First-principles data

Ca3MoAs3 (R-3) / r2SCAN meta-GGA / volume 27.5 Å³/atom
monoclinic HfTa$_4$C$_5$ (C2/m, No. 12) / r2SCAN meta-GGA / magnetic moment 0.00 μB/atom
tetragonal ArTl$_2$PdF$_6$ (I4/mmm, No. 139) / r2SCAN meta-GGA / density 5.50 g/cm³ / energy above competing phases 63 meV/atom / cohesive energy 2.94 eV/atom
tetragonal TlCu$_2$O$_4$ (I4$_1$/a, No. 88) / DFT (PBE) / volume 11.4 Å³/atom
orthorhombic Tl$_3$OI (Pnma, No. 62) / r2SCAN+rVV10 / volume 28.5 Å³/atom
triclinic K$_5$Ti$_3$O$_8$ (P-1, No. 2) / r2SCAN+rVV10 / largest atomic moment 0.38 μB / magnetisation 0.00 T / lead of parallel spins over the best other order -2 meV per magnetic atom
orthorhombic K$_2$CoSe$_2$ (Immm, No. 71) / DFT (PBEsol) / formation energy -0.69 eV/atom
tetragonal SiB$_2$O$_5$ (I-4, No. 82) / r2SCAN meta-GGA / volume 24.6 Å³/atom
monoclinic KTl$_4$CuS$_3$ (Cm, No. 8) / r2SCAN+rVV10 / magnetic moment 0.00 μB/atom
cubic Co$_3$Al (Pm-3m, No. 221) / r2SCAN meta-GGA / formation energy -0.16 eV/atom
triclinic YHfTaO$_6$ (P-1, No. 2) / r2SCAN meta-GGA / density 8.46 g/cm³ / cohesive energy 7.54 eV/atom
orthorhombic AgHgVO$_4$ (Cmcm, No. 63) / r2SCAN meta-GGA / magnetic moment 0.00 μB/atom
triclinic V$_2$O$_3$F$_3$ (P1, No. 1) / r2SCAN+U / largest atomic moment 0.67 μB / magnetisation 0.00 T / lead of parallel spins over the best other order -5 meV per magnetic atom
MnIr2 (Pnma) / r2SCAN meta-GGA / density 17.56 g/cm³ / cohesive energy 6.12 eV/atom / states at Fermi level 0.77 per eV per atom
monoclinic Y$_4$Ru$_5$Ir$_3$B$_8$ (C2, No. 5) / DFT (PBE) / magnetic moment 0.00 μB/atom
monoclinic PbBi$_2$O$_4$ (C2/m, No. 12) / r2SCAN+rVV10 / magnetic moment 0.00 μB/atom
tetragonal Cu$_2$FeGeS$_4$ (P-4m2, No. 115) / r2SCAN meta-GGA / formation energy -0.37 eV/atom
LaCrO4 (I41/amd), gap: own, wavelength: 589, thickness: 500 / r2SCAN with independent particles and r2SCAN's gap, where absorption reaches 1 per μm / photon energy at which absorption reaches 1 per μm 1.88 eV
orthorhombic K$_2$AgTaS$_4$ (Fddd, No. 70) / HSEsol / theoretical least direct gap 3.40 eV / theoretical band gap with spin-orbit coupling 3.38 eV / density 3.75 g/cm³ / energy above competing phases -2 meV/atom
monoclinic Cr$_4$Ge$_2$O$_9$ (C2, No. 5) / r2SCAN+U / density 5.11 g/cm³ / energy above competing phases 264 meV/atom
tetragonal Na$_2$ZnCl$_4$ (I-4, No. 82) / r2SCAN+rVV10 / density 2.19 g/cm³ / energy above competing phases 91 meV/atom / cohesive energy 3.07 eV/atom
TlAuTe (P4/nmm) / r2SCAN meta-GGA / volume 29.5 Å³/atom
Ni5CuGa2Al2 (R-3m) / r2SCAN meta-GGA / magnetic moment 0.00 μB/atom
orthorhombic Mn$_5$Fe$_2$S$_8$ (Amm2, No. 38) / r2SCAN+rVV10 / splitting of the conduction edge between the spins 1.01 eV
Ca3Co3Fe2O12 (Pm) / r2SCAN+U / largest atomic moment 3.41 μB / magnetisation 0.40 T / size of the spin polarisation at Fermi level 100 % / lead of parallel spins over the best other order -46 meV per magnetic atom
LaYOsIr3 (R-3m) / r2SCAN meta-GGA / formation energy -0.63 eV/atom
orthorhombic BaZn$_2$BiSb (Pnma, No. 62) / r2SCAN+D3 / volume 28.2 Å³/atom
tetragonal CsMnF$_4$ (P4/mbm, No. 127) / r2SCAN+rVV10 / theoretical least direct gap 1.43 eV
GdAgZnP2 (P3m1) / r2SCAN meta-GGA / volume 19.6 Å³/atom
Y6Ni9Zn14 (Fm-3m) / r2SCAN meta-GGA / magnetic moment 0.00 μB/atom
hexagonal GdAl$_3$O$_6$ (P6$_3$/m, No. 176) / DFT (PBE) / largest atomic moment 6.77 μB / magnetisation 0.00 T / lead of parallel spins over the best other order -4 meV per magnetic atom
trigonal LiMnRuBr$_6$ (P-31c, No. 163) / r2SCAN+U+rVV10 / magnetic moment 0.00 μB/atom